AuBr₂Cl₂K₂ (No. 65), -0.5% biaxial strain in the (001) plane | r²SCAN | density of states within about 0.2 eV of the Fermi level 0.453 states/eV per atom | energy relative to the unstrained cell 0.122 meV/atom | mean in-plane stress, positive in tension -0.173 GPa